First-principles data

CuMg24Zn4V3O32 (Immm); r2SCAN+U (remark: the magnetic order is undecided); net magnetization: 0.03 μB/atom
La2Au2Ti3O10 (Cmce), elements: metals; HSE06 hybrid DFT; minimum site-exchange energy of two unlike atoms: 2.26 eV
Ni2RuRe3O11F (Cm); r2SCAN meta-GGA; calculated density: 8.59 g cm⁻³; energy above the lowest-energy combination of other phases: 87 meV per atom; cohesive energy: 5.44 eV per atom; density of states at the Fermi level: 0.12 per eV per atom
BeSiB2As4 (I-4); HSE06 hybrid DFT; net magnetization: 0.00 μB/atom
Na7EuBe8SiO4(AsO4)7 (I-4); r2SCAN meta-GGA; shear modulus: 39 GPa; Young's modulus E: 99 GPa
AgBiCu23As7S32 (Cmm2); r2SCANh; formation energy per atom: -0.27 eV per atom
ordered Na2LiO5S (I4/mmm); HSE06 hybrid DFT; calculated direct gap Eg^dir: 5.25 eV
Ba7CuAl17Se32 (P1); r2SCAN meta-GGA; calculated density: 4.09 g cm⁻³; energy above the lowest-energy combination of other phases: 45 meV per atom; cohesive energy: 4.20 eV per atom
Bi31MoAs16S32 (Pm); HSE06 hybrid DFT; calculated band gap: 0.69 eV
Ti13Pt19N6 (Pm-3m), (100) surface; DFT (PBEsol); γ_surf: 1.98 J/m^2
TiO (titanium monoxide) (F-43m); r2SCAN meta-GGA; calculated density: 5.09 g cm⁻³; cohesive energy: 6.46 eV per atom; density of states at the Fermi level: 0.387 per eV per atom; vs measured: TiO (phase not stated): density 4.958 g/cm³ (298 K), cohesive energy 6.44 eV per atom
KIr4Al3Ge (P4/nmm); r2SCAN+rVV10; shear modulus: 45 GPa; Young's modulus E: 108 GPa
Li6WO6 (R-3); DFT (PBEsol); K0: 70 GPa
Hg9O2F14 (P-3); r2SCAN+rVV10; volume per atom: 15.2 Å3/atom
Cs3Na2Ti8O18 (Pm); r2SCAN meta-GGA; volume per atom: 15.4 Å3/atom
KMg2Be5P5 (P6_3/mmc); r2SCAN+rVV10; shear modulus: 37 GPa; Young's modulus E: 94 GPa
Cu5PdGe5O14(CO4) (P1); r2SCAN+U; maximum atomic magnetic moment μ_max: 0.70 Bohr magnetons; spontaneous magnetization: 0.00 T; energy of the lowest non-ferromagnetic order relative to the ferromagnetic state: -20 meV per magnetic atom
Zr5Ge4 (P1), temperature: 1200; PET-MAD, by classical dynamics at 300 K; linear expansion coefficient α at 300 K from uMLIP molecular dynamics: 8.4 10⁻⁶/K
Y4Ni3Si (Pmm2); r2SCAN meta-GGA; weighted surface energy of the Wulff shape: 1.13 J/m^2; fractional area of the dominant set of symmetry-equivalent faces on the Wulff polyhedron: 47 %; flatness of the crystal's equilibrium form: 1.27; elongation of the equilibrium crystal shape: 1.03; Wulff shape sphericity Ψ: 0.90; E_f of a 5 nm nanoparticle: -0.311 eV per atom
Pd5As (C2/m); r2SCAN meta-GGA; calculated density: 11.12 g cm⁻³; energy above the lowest-energy combination of other phases: -17 meV per atom; cohesive energy: 4.17 eV per atom; density of states at the Fermi level: 0.49 per eV per atom; vs measured: Pd5As (monoclinic): density 11.37 g/cm³ (single crystal, calculated from X-ray cell, X-ray diffraction)
CaLaGaGeTe2 (0001) (R-3m); r2SCAN meta-GGA; γ_surf: 0.03 J/m^2
Ti9Pt2C8 (R-3m); r2SCAN meta-GGA; calculated density: 7.23 g cm⁻³; energy above the lowest-energy combination of other phases: 42 meV per atom; cohesive energy: 6.96 eV per atom; density of states at the Fermi level: 0.41 per eV per atom
chalcopyrite CuInS2 (I-42d), (111) surface; r2SCAN+rVV10 (remark: may be polar); γ_surf: 0.77 J/m^2
ScCuSn (P6_3mc); r2SCAN meta-GGA; volume per atom: 19.1 Å3/atom